Crystal & Symmetry & System & Theory & Ionization energy [eV] \\
\hline
Cd$_{2}$In$_{2}$O$_{5}$ & R3m & (11$\bar{2}$0) face, t$_{film}$ = 5.3 Å & HSEsol+SOC & 6.21 \\